the gas-phase reaction WF6(OMe2) → WF6 + Me2O was studied in ωB97M(2)//PBE0-D3(BJ) (remark: this method missed its lab check; a ligand is only loosely held), where its bond dissociation enthalpy (BDE) at 298 K equals 9.4 kJ/mol. Within HSE06-D3//r²SCAN+rVV10, adsorbed C2H4 on a hydroxylated rutile SnO2(110) slab with 4.7 terminal OH and 4.7 bridging OH per square nanometre (intact molecule, surface coverage 0.78 nm^-2) (remark: not checked against measurements; depends on the slab's thickness) is found to have an electronic adsorption energy ΔE_ads, exothermic negative of -0.32 eV. Within r²SCAN with HSE06 band edges, silver substituting for copper in cuprite Cu2O (growth conditions chosen to minimise the dopant's formation energy, chemical potentials of 0 eV (Ag) and 0 eV (Cu) referenced to the elements) (remark: not converged with the cell's size; not checked against measurements) is found to have a formation energy E_f of the defect with charge 0 for a Fermi level at the top of the valence band of 0.49 eV and a defect formation energy E^f for a mid-gap Fermi level of 0.49 eV. the gas-phase reaction Al(hfac)(CH3)2 → Al(hfac)(CH3) + CH3 (hfac: hexafluoroacetylacetonate) was studied in CCSD(T)//PBE0-D3(BJ) (remark: not checked against measurements), where its Δ_rH(298 K) equals 249.2 kJ/mol. Within ωB97M-V//ωB97X-D3(BJ), the gas-phase dissociation MoCp2Br⁺ → MoCpBr + Cp⁺ (remark: not checked against measurements; a ground state's spin is unsure) is found to have a reaction energy for dissociation at 0 K of 5.69 eV. Within optB88-vdW//rev-vdW-DF2, the reaction NiO(dmap)* → Ni(dmap)* + O* on Ni(111) (dmap: 1-dimethylamino-2-propoxide) (remark: this method puts whole depositions too far uphill) is found to have a surface reaction energy ΔE, each adsorbate in its own cell of 0.18 eV. Chlorine substituting for nitrogen in AlN (global-minimum configuration found for each charge state) was studied in DFT-HSE06 (remark: not checked against measurements), where its change in defect formation energy at -1.5% volumetric strain under hydrostatic deformation, charge state 0 equals 252 meV, its change in defect formation energy at +1.5% volumetric strain under hydrostatic deformation, charge state 0 equals -253 meV, its strain-induced shift in formation energy under -2% in-plane biaxial strain on (001), charge state q = 0 equals 129 meV, its strain-induced shift in formation energy under +2% in-plane biaxial strain on (001), charge state q = 0 equals -256 meV, its change in defect formation energy at -1% strain under uniaxial stress along [100] for charge state 0, most favorable orientation equals 28 meV and its change in defect formation energy at +1% strain under uniaxial stress along [100] for charge state 0, most favorable orientation equals -41 meV. CHCHC* dissociation to CCHC* + H* at the (0001) surface of ruthenium was studied in optB88-vdW//rev-vdW-DF2 (remark: not checked against measurements), where its surface reaction energy ΔE, each adsorbate in its own cell equals 0.17 eV. peracetic acid (PAA) oxidation of the Si–Si bond of the Si model cluster Si(SiH3)3–SiH3 in aqueous solution (etchant conc. 1 M, single-step oxidation, 3 added explicit H₂O) was studied in r²SCAN-D4/SMD//B3LYP-D4 (remark: this method missed its lab check; the change with temperature is unreliable), where its common logarithm of the transition-state theory (TST) rate per bond per second in 1 molar etchant at 80 °C equals 1.1. Within HSE06-D3(BJ), the band of the N-H stretch of hydrogen-bonded NH bonded to two Si (the higher in wavenumber of 2 such; one mode per cell) at the reacting site after the step N-H* + SiMe3Cl → N-SiMe2Cl* + CH4 on β-Si3N4(0001) with 6.0 NH2 and 6.0 NH per nm² (1.5 nm² cell) (remark: the product may have lower forms) is found to have an average bond length for the stretching mode of 1.022 angstrom. Interstitial silver in α-quartz SiO2 in P3_221 was studied in DFT-r2SCAN, where its r_min(Ag–O), charge state q = +2 equals 2.09 angstrom, its r_min(Ag–O), charge state q = +1 equals 2.24 angstrom and its r_min(Ag–Si), charge state q = -1 equals 2.38 angstrom. Within DFT-PBEsol, (Ca, Ta)-codoped w-GaN with Ca on 16.7% and Ta on 8.33% of cation sites (zero stress, single Ga36Ca8Ta4N48 SQS, homogeneous polarization switching via the nonpolar h-BN-like phase) (remark: not checked against measurements) is found to have a ferroelectric switching energy barrier of 295.7 meV per formula unit, a ΔE between final and initial polarization states, E_final − E_initial, with dopants kept on their original sites of 15.1 meV per formula unit and a half of the polarisation reversal 2P_s along the c-axis of 122.7 μC/cm².